Relaxed structures from a DFT study of Ni on Mo's site beside a vacancy of S in free-standing monolayer 2H-MoS2

They can include metastable forms and reference structures, such as a clean host or a free molecule. Learned potentials proposed many of the starting structures, and made any amorphous part.

A slab (Mo35NiS71, charge +2), relaxed in r2SCAN+rVV10:
107
Lattice="19.0338 0 0 -9.5169 16.4837 0 0 0 19" pbc="T T F"
S 6.328 1.845 7.947
S 9.516 1.835 7.941
S 12.706 1.845 7.947
S -1.599 4.626 7.904
S 1.6 4.625 7.905
S 4.764 4.598 7.942
S 7.932 4.574 7.941
S 11.102 4.574 7.941
S 14.27 4.597 7.943
S 0 7.337 7.948
S 6.346 7.32 7.939
S 9.517 7.308 7.941
S 12.688 7.32 7.939
S -3.18 7.353 7.938
S 3.18 7.354 7.938
S 7.925 10.04 7.941
S 11.108 10.04 7.941
S -4.75 10.064 7.938
S -1.584 10.085 7.941
S 1.583 10.085 7.941
S 4.749 10.064 7.938
S -6.314 12.769 7.925
S -3.17 12.825 7.945
S -0.001 12.833 7.942
S 3.169 12.824 7.944
S 6.312 12.768 7.924
S 9.517 12.756 7.948
S -4.765 15.564 7.935
S -1.593 15.58 7.944
S 1.591 15.58 7.944
S 4.764 15.564 7.934
S 3.119 1.848 7.958
S 15.915 1.846 7.959
S -7.932 15.498 7.985
S 7.927 15.495 7.984
Mo 3.203 0.001 9.5
Mo 6.328 0.006 9.5
Mo 9.516 0.009 9.5
Mo 12.704 0.006 9.499
S -0.002 1.362 9.504
Mo 7.927 2.748 9.5
Mo 11.106 2.747 9.5
Mo 4.74 2.774 9.5
Mo 14.293 2.773 9.5
Mo -1.597 2.93 9.5
Mo 1.595 2.928 9.5
Mo -3.185 5.533 9.5
Mo 0 5.489 9.5
Mo 3.186 5.534 9.499
Mo 6.348 5.496 9.5
Mo 9.517 5.485 9.5
Mo 12.686 5.496 9.5
Mo 4.762 8.244 9.5
Mo 7.93 8.221 9.5
Mo 11.104 8.22 9.5
Mo 14.271 8.244 9.5
Mo -1.591 8.257 9.5
Mo 1.591 8.258 9.5
Mo 9.517 10.938 9.5
Mo -3.171 10.99 9.5
Mo -0.001 11.001 9.5
Mo 3.17 10.99 9.5
Mo 6.333 10.957 9.5
Mo 12.699 10.958 9.5
Mo -7.873 13.636 9.5
Mo 7.871 13.634 9.5
Mo -4.766 13.727 9.5
Mo -1.587 13.747 9.5
Mo 1.586 13.747 9.5
Mo 4.765 13.727 9.5
Ni 9.513 15.744 9.501
Mo 6.313 16.482 9.501
S 3.119 1.848 11.041
S 15.914 1.846 11.041
S -7.932 15.498 11.015
S 7.928 15.494 11.016
S 6.327 1.846 11.053
S 9.516 1.836 11.058
S 12.705 1.845 11.053
S -1.599 4.626 11.096
S 1.6 4.625 11.094
S 4.764 4.598 11.057
S 7.932 4.574 11.058
S 11.102 4.574 11.058
S 14.27 4.597 11.057
S 0 7.337 11.052
S 6.346 7.32 11.06
S 9.517 7.308 11.059
S 12.688 7.319 11.061
S -3.18 7.353 11.062
S 3.18 7.354 11.062
S 7.925 10.04 11.059
S 11.108 10.04 11.06
S -4.75 10.064 11.062
S -1.584 10.085 11.059
S 1.583 10.085 11.059
S 4.749 10.064 11.062
S -6.314 12.769 11.075
S -3.17 12.825 11.055
S -0.001 12.833 11.057
S 3.169 12.825 11.055
S 6.312 12.768 11.075
S 9.516 12.755 11.052
S -4.765 15.565 11.066
S -1.592 15.58 11.055
S 1.591 15.58 11.055
S 4.763 15.563 11.065

A slab (Mo35NiS71, charge +2), relaxed in r2SCAN+rVV10:
107
Lattice="19.0338 0 0 -9.5169 16.4837 0 0 0 19" pbc="T T F"
S 3.188 1.849 7.923
S 15.844 1.849 7.924
S -1.613 4.596 7.934
S 1.611 4.595 7.934
S -6.32 12.782 7.934
S 6.317 12.781 7.935
S 9.516 12.783 7.933
S -7.9 15.511 7.9
S 7.896 15.51 7.9
S -4.729 15.554 7.919
S 4.727 15.554 7.921
S 9.516 1.841 7.967
S 6.352 1.85 7.954
S 12.68 1.85 7.956
S 4.77 4.594 7.975
S 7.934 4.587 7.979
S 11.099 4.587 7.979
S 14.262 4.594 7.976
S -3.181 7.329 7.978
S -0.001 7.319 7.977
S 3.179 7.329 7.977
S 6.348 7.325 7.98
S 9.516 7.322 7.982
S 12.684 7.325 7.98
S -4.758 10.06 7.973
S -1.587 10.067 7.971
S 1.585 10.067 7.971
S 4.755 10.06 7.973
S 7.928 10.054 7.969
S 11.103 10.054 7.969
S -3.164 12.811 7.957
S -0.001 12.817 7.963
S 3.162 12.811 7.958
S -1.58 15.572 7.956
S 1.579 15.572 7.956
S -0.002 1.62 8.321
Ni 9.514 16.014 9.334
Mo 3.207 0.008 9.446
Mo 15.825 0.007 9.448
Mo 6.341 0.009 9.502
Mo 9.516 0.006 9.518
Mo 12.691 0.009 9.503
Mo -1.617 2.829 9.465
Mo 1.614 2.828 9.465
Mo 4.762 2.754 9.515
Mo 7.931 2.75 9.527
Mo 11.101 2.75 9.528
Mo 14.271 2.754 9.517
Mo -3.176 5.499 9.539
Mo -0.001 5.464 9.52
Mo 3.174 5.499 9.538
Mo 6.348 5.499 9.539
Mo 9.516 5.495 9.54
Mo 12.684 5.499 9.54
Mo -1.591 8.238 9.531
Mo 1.589 8.238 9.531
Mo 4.761 8.238 9.537
Mo 7.931 8.239 9.538
Mo 11.101 8.239 9.538
Mo 14.271 8.239 9.538
Mo -3.173 10.987 9.525
Mo -0.001 10.987 9.525
Mo 3.171 10.987 9.526
Mo 6.345 10.981 9.523
Mo 9.516 10.979 9.517
Mo 12.686 10.981 9.523
Mo -7.899 13.71 9.472
Mo -4.761 13.734 9.5
Mo -1.587 13.74 9.515
Mo 1.585 13.74 9.516
Mo 4.759 13.733 9.501
Mo 7.897 13.709 9.473
S -7.995 15.642 10.919
S 7.992 15.639 10.92
S 3.111 1.84 11.033
S 15.923 1.84 11.035
S 9.516 12.839 11.041
S -4.775 15.576 11.044
S 4.773 15.576 11.045
S 6.339 1.829 11.074
S 9.516 1.83 11.084
S 12.693 1.829 11.075
S -1.571 4.562 11.091
S 1.569 4.561 11.089
S 4.762 4.574 11.086
S 7.931 4.575 11.095
S 11.1 4.575 11.095
S 14.271 4.574 11.087
S -3.174 7.328 11.095
S -0.001 7.308 11.077
S 3.172 7.328 11.094
S 6.346 7.327 11.099
S 9.516 7.325 11.099
S 12.686 7.328 11.1
S -4.76 10.077 11.087
S -1.587 10.074 11.085
S 1.585 10.074 11.085
S 4.758 10.077 11.087
S 7.933 10.076 11.087
S 11.099 10.077 11.087
S -6.346 12.829 11.065
S -3.178 12.829 11.071
S -0.001 12.827 11.075
S 3.175 12.828 11.071
S 6.344 12.828 11.065
S -1.594 15.575 11.069
S 1.592 15.575 11.069

A slab (Mo35NiS71, charge +2, net moment 2 μB), relaxed in r2SCAN+rVV10:
107
Lattice="19.0338 0 0 -9.5169 16.4837 0 0 0 19" pbc="T T F"
S 15.842 1.85 7.928
S 3.189 1.85 7.927
S -6.317 12.78 7.932
S 6.315 12.78 7.933
S 9.516 12.784 7.932
S -7.894 15.506 7.899
S 7.892 15.506 7.9
S -4.73 15.556 7.923
S 4.729 15.556 7.924
S 9.516 1.842 7.966
S 6.351 1.852 7.958
S 12.681 1.852 7.959
S -1.616 4.588 7.951
S 1.614 4.587 7.951
S 4.77 4.596 7.979
S 7.934 4.588 7.98
S 11.099 4.588 7.98
S 14.263 4.596 7.979
S -3.181 7.326 7.981
S -0.001 7.315 7.983
S 3.179 7.326 7.981
S 6.348 7.325 7.981
S 9.516 7.322 7.982
S 12.684 7.325 7.982
S -4.757 10.059 7.972
S -1.586 10.063 7.972
S 1.585 10.063 7.972
S 4.755 10.059 7.972
S 7.928 10.054 7.968
S 11.104 10.054 7.968
S -3.163 12.809 7.957
S -0.001 12.815 7.962
S 3.162 12.809 7.957
S -1.58 15.572 7.956
S 1.579 15.572 7.956
S -0.002 1.619 8.356
Ni 9.516 15.992 9.335
Mo 3.212 0.012 9.455
Mo 6.343 0.009 9.503
Mo 9.516 0.006 9.518
Mo 12.689 0.009 9.504
Mo 15.82 0.012 9.456
Mo 1.627 2.817 9.488
Mo 4.763 2.756 9.522
Mo 7.933 2.75 9.528
Mo 11.099 2.751 9.529
Mo 14.269 2.756 9.523
Mo 17.404 2.818 9.489
Mo -0.001 5.465 9.528
Mo 3.18 5.5 9.546
Mo 6.349 5.499 9.542
Mo 9.516 5.496 9.541
Mo 12.683 5.499 9.543
Mo 15.852 5.501 9.546
Mo -1.59 8.236 9.535
Mo 1.588 8.235 9.535
Mo 4.762 8.239 9.539
Mo 7.931 8.239 9.538
Mo 11.101 8.239 9.538
Mo 14.27 8.239 9.539
Mo -3.173 10.986 9.525
Mo -0.001 10.986 9.526
Mo 3.171 10.985 9.525
Mo 6.345 10.98 9.522
Mo 9.516 10.979 9.515
Mo 12.687 10.98 9.522
Mo -7.893 13.708 9.471
Mo -4.76 13.732 9.499
Mo -1.587 13.739 9.515
Mo 1.585 13.739 9.515
Mo 4.759 13.732 9.5
Mo 7.892 13.708 9.471
S -7.991 15.632 10.921
S 7.99 15.631 10.921
S 3.13 1.831 11.045
S 15.903 1.831 11.046
S 9.516 12.839 11.038
S -4.771 15.572 11.046
S 4.77 15.572 11.047
S 6.343 1.829 11.076
S 9.516 1.829 11.085
S 12.689 1.829 11.077
S -1.578 4.562 11.095
S 1.576 4.561 11.095
S 4.767 4.578 11.092
S 7.933 4.575 11.096
S 11.098 4.575 11.097
S 14.266 4.578 11.093
S -3.176 7.332 11.099
S -0.001 7.311 11.085
S 3.174 7.331 11.098
S 6.348 7.329 11.101
S 9.516 7.326 11.099
S 12.684 7.329 11.101
S -4.76 10.078 11.087
S -1.587 10.074 11.086
S 1.585 10.074 11.086
S 4.759 10.078 11.087
S 7.934 10.078 11.086
S 11.098 10.078 11.086
S -6.344 12.826 11.064
S -3.177 12.827 11.07
S -0.001 12.826 11.075
S 3.175 12.827 11.07
S 6.343 12.826 11.065
S -1.592 15.573 11.069
S 1.591 15.573 11.069

A slab (Mo35NiS71), relaxed in r2SCAN+rVV10:
107
Lattice="19.0338 0 0 -9.5169 16.4837 0 0 0 19" pbc="T T F"
S 3.217 1.863 7.921
S 15.816 1.864 7.922
S -6.303 12.781 7.932
S 6.302 12.782 7.933
S 9.516 12.801 7.937
S -7.87 15.514 7.897
S 7.869 15.514 7.897
S -4.716 15.559 7.919
S 4.715 15.56 7.921
S 6.361 1.848 7.966
S 9.517 1.839 7.976
S 12.672 1.848 7.967
S -1.612 4.556 7.962
S 1.611 4.556 7.962
S 4.771 4.603 7.986
S 7.935 4.59 7.988
S 11.098 4.59 7.988
S 14.262 4.603 7.987
S -3.174 7.321 7.984
S 0 7.3 7.984
S 3.173 7.322 7.984
S 6.346 7.33 7.989
S 9.517 7.329 7.991
S 12.687 7.33 7.99
S -4.75 10.057 7.979
S -1.582 10.057 7.977
S 1.582 10.057 7.977
S 4.749 10.058 7.979
S 7.927 10.065 7.974
S 11.106 10.064 7.974
S -3.156 12.806 7.962
S 0 12.809 7.968
S 3.155 12.806 7.963
S -1.573 15.565 7.96
S 1.573 15.565 7.96
S -0.001 1.523 8.462
Ni 9.517 15.891 9.327
Mo 3.244 0.055 9.449
Mo 9.517 -0.001 9.524
Mo 15.789 0.055 9.45
Mo 1.648 2.755 9.483
Mo 4.774 2.762 9.523
Mo 7.935 2.752 9.534
Mo 11.098 2.752 9.535
Mo 14.259 2.762 9.524
Mo 17.384 2.756 9.484
Mo -3.173 5.499 9.547
Mo 0 5.45 9.528
Mo 3.172 5.499 9.546
Mo 6.351 5.504 9.546
Mo 9.516 5.5 9.547
Mo 12.681 5.504 9.547
Mo -4.755 8.238 9.544
Mo -1.587 8.229 9.537
Mo 1.586 8.229 9.537
Mo 4.755 8.238 9.544
Mo 7.93 8.248 9.544
Mo 11.103 8.248 9.544
Mo -6.338 10.985 9.526
Mo -3.166 10.982 9.529
Mo 0 10.98 9.53
Mo 3.165 10.982 9.53
Mo 6.337 10.985 9.526
Mo 9.517 10.992 9.516
Mo -7.869 13.719 9.466
Mo -4.75 13.732 9.501
Mo -1.582 13.734 9.52
Mo 1.581 13.734 9.52
Mo 4.75 13.733 9.501
Mo 7.868 13.719 9.467
Mo -3.161 16.481 9.507
Mo 3.16 16.481 9.508
S -7.986 15.653 10.893
S 7.987 15.653 10.893
S 9.517 12.863 11.026
S -4.765 15.578 11.048
S 4.765 15.578 11.049
S 3.159 1.836 11.06
S 6.349 1.825 11.077
S 9.516 1.827 11.088
S 12.683 1.825 11.078
S 15.873 1.836 11.062
S -1.573 4.53 11.087
S 1.573 4.53 11.086
S 4.764 4.582 11.093
S 7.933 4.578 11.1
S 11.1 4.578 11.101
S 14.269 4.582 11.094
S -3.168 7.322 11.103
S 0 7.292 11.081
S 3.167 7.322 11.102
S 6.345 7.334 11.103
S 9.516 7.335 11.101
S 12.687 7.334 11.103
S -4.754 10.078 11.09
S -1.583 10.066 11.089
S 1.582 10.066 11.089
S 4.754 10.078 11.09
S 7.934 10.091 11.086
S 11.099 10.091 11.086
S -6.335 12.834 11.067
S -3.172 12.825 11.072
S 0 12.819 11.08
S 3.172 12.825 11.072
S 6.335 12.833 11.067
S -1.588 15.566 11.076
S 1.587 15.566 11.076

A slab (Mo35NiS71, net moment 2 μB), relaxed in r2SCAN+rVV10:
107
Lattice="19.0338 0 0 -9.5169 16.4837 0 0 0 19" pbc="T T F"
S 3.173 1.85 7.924
S 15.862 1.848 7.924
S -1.609 4.62 7.912
S 1.608 4.619 7.913
S -6.32 12.78 7.938
S 6.316 12.778 7.937
S 9.516 12.761 7.938
S -7.914 15.508 7.901
S 7.905 15.502 7.896
S -4.738 15.555 7.927
S 4.734 15.552 7.926
S 6.342 1.848 7.966
S 9.516 1.841 7.98
S 12.691 1.848 7.966
S 4.763 4.594 7.977
S 7.931 4.582 7.99
S 11.102 4.582 7.99
S 14.271 4.593 7.977
S -3.179 7.341 7.974
S 3.177 7.341 7.973
S 6.344 7.322 7.988
S 9.516 7.316 7.993
S 12.689 7.321 7.988
S -0.001 7.35 7.961
S 7.924 10.047 7.977
S 11.109 10.047 7.977
S -4.754 10.063 7.976
S -1.586 10.082 7.97
S 1.584 10.082 7.97
S 4.751 10.062 7.976
S -3.164 12.817 7.964
S -0.001 12.826 7.968
S 3.161 12.815 7.963
S -1.583 15.576 7.966
S 1.581 15.575 7.966
S 0 1.621 8.336
Ni 9.511 15.957 9.348
Mo 3.193 0.01 9.446
Mo 15.839 0.004 9.445
Mo 1.581 2.849 9.439
Mo -1.58 2.851 9.438
Mo 6.334 0.005 9.51
Mo 9.516 0.006 9.527
Mo 12.698 0.005 9.51
Mo 7.925 2.747 9.537
Mo 11.108 2.746 9.537
Mo 4.744 2.757 9.515
Mo 14.29 2.756 9.515
Mo -3.167 5.512 9.53
Mo 0 5.499 9.497
Mo 3.166 5.513 9.53
Mo 6.34 5.495 9.544
Mo 9.517 5.489 9.549
Mo 12.693 5.494 9.544
Mo -4.756 8.242 9.54
Mo 4.754 8.242 9.54
Mo 7.927 8.232 9.545
Mo 11.106 8.232 9.545
Mo -1.588 8.252 9.525
Mo 1.587 8.252 9.525
Mo -6.338 10.979 9.527
Mo -3.171 10.992 9.528
Mo -0.001 10.997 9.527
Mo 3.169 10.991 9.528
Mo 6.335 10.977 9.527
Mo 9.516 10.965 9.523
Mo -4.762 13.734 9.505
Mo -1.587 13.743 9.522
Mo 1.585 13.743 9.522
Mo 4.758 13.732 9.504
Mo 7.905 13.677 9.474
Mo 11.124 13.68 9.475
S -8.007 15.634 10.918
S 7.999 15.627 10.92
S 3.076 1.837 11.023
S 15.96 1.834 11.021
S 9.515 12.817 11.047
S -4.792 15.579 11.046
S 4.788 15.577 11.045
S 6.32 1.828 11.077
S 9.517 1.829 11.09
S 12.714 1.828 11.077
S -1.551 4.575 11.073
S 1.551 4.575 11.074
S 4.742 4.574 11.084
S 7.925 4.571 11.1
S 11.109 4.571 11.1
S 14.292 4.573 11.084
S -3.164 7.332 11.092
S -0.001 7.322 11.067
S 3.162 7.332 11.092
S 6.337 7.324 11.101
S 9.516 7.32 11.104
S 12.695 7.323 11.102
S -4.754 10.078 11.091
S -1.585 10.081 11.084
S 1.582 10.081 11.084
S 4.752 10.077 11.09
S 7.927 10.071 11.089
S 11.105 10.071 11.089
S -6.347 12.826 11.07
S -3.179 12.832 11.074
S -0.001 12.832 11.08
S 3.176 12.831 11.074
S 6.343 12.824 11.069
S -1.599 15.576 11.075
S 1.597 15.576 11.075

A slab (Mo35NiS71, net moment 4 μB), relaxed in r2SCAN+rVV10:
107
Lattice="19.0338 0 0 -9.5169 16.4837 0 0 0 19" pbc="T T F"
S 3.15 1.851 7.939
S 15.879 1.85 7.941
S -1.601 4.621 7.932
S 1.599 4.617 7.934
S -6.321 12.786 7.935
S 6.32 12.786 7.937
S 9.516 12.77 7.929
S -7.903 15.519 7.901
S 7.904 15.521 7.905
S -4.73 15.551 7.928
S 4.73 15.553 7.931
S 6.338 1.841 7.97
S 9.515 1.837 7.978
S 12.692 1.841 7.971
S 4.755 4.587 7.981
S 7.928 4.578 7.985
S 11.103 4.578 7.985
S 14.276 4.587 7.981
S -3.178 7.339 7.975
S -0.001 7.35 7.973
S 3.176 7.337 7.976
S 6.341 7.319 7.982
S 9.515 7.315 7.983
S 12.69 7.319 7.981
S 7.923 10.05 7.969
S 11.108 10.05 7.968
S -4.754 10.065 7.97
S -1.586 10.079 7.971
S 1.584 10.079 7.971
S 4.752 10.064 7.971
S -3.162 12.814 7.962
S -0.001 12.824 7.968
S 3.161 12.814 7.964
S -1.581 15.572 7.967
S 1.58 15.572 7.968
S -0.005 1.683 8.254
Ni 9.517 16.009 9.33
Mo 6.339 0 9.515
Mo 9.516 0.003 9.528
Mo 12.692 0.001 9.516
Mo 4.743 2.749 9.521
Mo 7.924 2.744 9.535
Mo 11.106 2.744 9.535
Mo 14.287 2.749 9.521
Mo -1.59 2.868 9.484
Mo 1.581 2.861 9.483
Mo -3.169 5.514 9.536
Mo -0.002 5.507 9.515
Mo 3.167 5.511 9.537
Mo 6.339 5.492 9.54
Mo 9.515 5.489 9.541
Mo 12.692 5.493 9.54
Mo -4.759 8.244 9.535
Mo 4.757 8.243 9.536
Mo 7.927 8.233 9.535
Mo 11.104 8.233 9.535
Mo -1.59 8.254 9.53
Mo 1.588 8.254 9.53
Mo -6.34 10.981 9.52
Mo -3.172 10.99 9.526
Mo -0.001 10.996 9.528
Mo 3.17 10.99 9.527
Mo 6.338 10.981 9.521
Mo 9.516 10.969 9.513
Mo -4.758 13.731 9.504
Mo -1.586 13.739 9.522
Mo 1.584 13.739 9.523
Mo 4.756 13.731 9.506
Mo 7.915 13.686 9.471
Mo 11.118 13.686 9.47
Mo -6.31 16.466 9.461
Mo 6.309 16.468 9.466
S -8.015 15.637 10.915
S 8.016 15.638 10.916
S 3.082 1.823 11.025
S 15.947 1.825 11.029
S 9.517 12.817 11.043
S 6.324 1.826 11.079
S 9.515 1.829 11.089
S 12.707 1.827 11.08
S -1.563 4.602 11.099
S 1.559 4.597 11.097
S 4.747 4.571 11.087
S 7.926 4.572 11.095
S 11.105 4.572 11.095
S 14.284 4.573 11.086
S -3.172 7.34 11.092
S -0.001 7.337 11.079
S 3.17 7.338 11.093
S 6.341 7.324 11.095
S 9.516 7.322 11.094
S 12.69 7.325 11.094
S -4.759 10.079 11.086
S -1.587 10.083 11.085
S 1.585 10.083 11.086
S 4.757 10.079 11.086
S 7.929 10.072 11.08
S 11.103 10.072 11.079
S -6.351 12.827 11.063
S -3.178 12.827 11.074
S -0.001 12.828 11.082
S 3.176 12.827 11.075
S 6.35 12.827 11.064
S -4.776 15.563 11.059
S -1.594 15.571 11.078
S 1.591 15.571 11.079
S 4.773 15.563 11.061

A slab (Mo35NiS71, charge +1, net moment 1 μB), relaxed in r2SCAN+rVV10:
107
Lattice="19.0338 0 0 -9.5169 16.4837 0 0 0 19" pbc="T T F"
S 3.198 1.857 7.922
S 15.836 1.856 7.923
S -1.611 4.581 7.94
S 1.61 4.58 7.939
S -6.314 12.782 7.936
S 6.311 12.78 7.935
S 9.516 12.788 7.935
S -7.891 15.512 7.899
S 7.883 15.509 7.896
S -4.723 15.556 7.919
S 4.72 15.555 7.92
S 6.356 1.849 7.961
S 9.516 1.841 7.974
S 12.677 1.85 7.962
S 4.77 4.598 7.98
S 7.934 4.588 7.986
S 11.099 4.588 7.987
S 14.262 4.597 7.981
S -3.178 7.326 7.981
S -0.001 7.317 7.975
S 3.176 7.326 7.979
S 6.347 7.326 7.987
S 9.516 7.323 7.99
S 12.685 7.326 7.987
S -4.755 10.059 7.977
S -1.586 10.065 7.974
S 1.583 10.065 7.973
S 4.753 10.058 7.976
S 7.928 10.057 7.974
S 11.105 10.057 7.974
S -3.161 12.81 7.961
S -0.001 12.815 7.966
S 3.158 12.809 7.96
S -1.577 15.57 7.96
S 1.575 15.57 7.96
S -0.001 1.574 8.36
Ni 9.511 15.96 9.331
Mo 3.219 0.028 9.444
Mo 15.813 0.024 9.444
Mo 6.347 0.005 9.506
Mo 9.516 0.003 9.523
Mo 12.686 0.005 9.506
Mo -1.614 2.801 9.463
Mo 1.615 2.799 9.463
Mo 4.764 2.758 9.517
Mo 7.931 2.751 9.534
Mo 11.101 2.75 9.534
Mo 14.269 2.757 9.518
Mo -3.172 5.497 9.54
Mo 0 5.462 9.516
Mo 3.171 5.498 9.539
Mo 6.348 5.5 9.544
Mo 9.516 5.496 9.547
Mo 12.685 5.5 9.545
Mo -1.589 8.235 9.532
Mo 1.587 8.235 9.532
Mo 4.757 8.237 9.541
Mo 7.93 8.242 9.544
Mo 11.103 8.241 9.544
Mo 14.275 8.238 9.542
Mo -3.171 10.986 9.528
Mo -0.001 10.985 9.528
Mo 3.169 10.985 9.528
Mo 6.342 10.982 9.525
Mo 9.516 10.984 9.519
Mo 12.69 10.983 9.526
Mo -7.89 13.714 9.47
Mo -4.758 13.734 9.501
Mo -1.586 13.739 9.519
Mo 1.584 13.738 9.519
Mo 4.755 13.733 9.501
Mo 7.887 13.712 9.47
S -7.994 15.648 10.906
S 7.987 15.642 10.909
S 3.119 1.841 11.04
S 15.915 1.839 11.039
S 9.516 12.849 11.036
S -4.776 15.58 11.045
S 4.772 15.577 11.045
S 6.339 1.827 11.077
S 9.516 1.828 11.088
S 12.694 1.827 11.078
S -1.563 4.547 11.085
S 1.564 4.547 11.084
S 4.757 4.576 11.089
S 7.93 4.575 11.1
S 11.102 4.575 11.101
S 14.275 4.575 11.09
S -3.169 7.323 11.098
S 0 7.3 11.075
S 3.167 7.323 11.097
S 6.344 7.329 11.103
S 9.516 7.328 11.103
S 12.689 7.329 11.104
S -4.757 10.077 11.09
S -1.585 10.07 11.086
S 1.583 10.07 11.086
S 4.755 10.077 11.089
S 7.933 10.082 11.089
S 11.099 10.082 11.089
S -6.343 12.832 11.066
S -3.177 12.828 11.072
S -0.001 12.824 11.078
S 3.174 12.827 11.072
S 6.34 12.83 11.065
S -1.593 15.572 11.073
S 1.591 15.572 11.073

A slab (Mo35NiS71, charge +1, net moment 3 μB), relaxed in r2SCAN+rVV10:
107
Lattice="19.0338 0 0 -9.5169 16.4837 0 0 0 19" pbc="T T F"
S 3.165 1.845 7.936
S 15.867 1.844 7.936
S -1.612 4.62 7.931
S 1.61 4.62 7.931
S -6.321 12.775 7.933
S 6.318 12.774 7.933
S 9.516 12.755 7.931
S -7.914 15.498 7.902
S 7.911 15.497 7.901
S -4.745 15.554 7.931
S 4.743 15.554 7.932
S 6.338 1.849 7.967
S 9.516 1.84 7.974
S 12.694 1.849 7.967
S 4.762 4.592 7.979
S 7.93 4.579 7.985
S 11.102 4.579 7.985
S 14.27 4.592 7.979
S -3.181 7.339 7.976
S -0.001 7.342 7.975
S 3.179 7.339 7.976
S 6.344 7.318 7.983
S 9.516 7.311 7.984
S 12.688 7.318 7.983
S 7.923 10.042 7.969
S 11.108 10.042 7.969
S -4.754 10.06 7.971
S -1.586 10.078 7.971
S 1.584 10.078 7.971
S 4.752 10.06 7.971
S -3.165 12.814 7.96
S -0.001 12.825 7.965
S 3.163 12.814 7.96
S -1.586 15.576 7.964
S 1.584 15.576 7.964
S -0.001 1.637 8.394
Ni 9.515 15.975 9.346
Mo 6.33 0.006 9.511
Mo 9.516 0.007 9.524
Mo 12.701 0.006 9.511
Mo 7.927 2.745 9.534
Mo 11.106 2.745 9.534
Mo 4.745 2.756 9.524
Mo 14.287 2.756 9.524
Mo -1.608 2.868 9.481
Mo 1.606 2.868 9.481
Mo -3.178 5.515 9.539
Mo -0.001 5.497 9.518
Mo 3.176 5.515 9.539
Mo 6.343 5.493 9.542
Mo 9.516 5.487 9.544
Mo 12.689 5.493 9.543
Mo 4.759 8.242 9.537
Mo 7.928 8.228 9.538
Mo 11.104 8.228 9.538
Mo 14.273 8.242 9.537
Mo -1.59 8.251 9.531
Mo 1.588 8.251 9.531
Mo -3.173 10.99 9.526
Mo -0.001 10.996 9.526
Mo 3.171 10.99 9.526
Mo 6.338 10.974 9.521
Mo 9.516 10.959 9.515
Mo 12.694 10.974 9.521
Mo -4.765 13.729 9.503
Mo -1.588 13.742 9.519
Mo 1.587 13.742 9.519
Mo 4.763 13.729 9.503
Mo 7.909 13.67 9.472
Mo 11.122 13.671 9.472
Mo -6.329 16.476 9.46
Mo 6.327 16.476 9.46
S -8.007 15.611 10.93
S 8.004 15.61 10.931
S 3.095 1.82 11.038
S 15.938 1.82 11.038
S 9.516 12.804 11.044
S -4.787 15.568 11.049
S 4.785 15.568 11.049
S 6.326 1.829 11.079
S 9.516 1.828 11.089
S 12.706 1.829 11.079
S -1.573 4.596 11.095
S 1.571 4.596 11.095
S 4.753 4.577 11.091
S 7.928 4.57 11.098
S 11.104 4.57 11.098
S 14.279 4.577 11.091
S -3.173 7.341 11.095
S -0.001 7.332 11.08
S 3.171 7.341 11.095
S 6.342 7.324 11.099
S 9.516 7.318 11.098
S 12.69 7.324 11.099
S -4.758 10.077 11.088
S -1.586 10.084 11.085
S 1.584 10.083 11.085
S 4.756 10.077 11.088
S 7.928 10.065 11.083
S 11.104 10.065 11.083
S -6.348 12.817 11.067
S -3.179 12.829 11.072
S -0.001 12.832 11.078
S 3.177 12.829 11.072
S 6.346 12.817 11.067
S -1.598 15.575 11.073
S 1.596 15.575 11.073
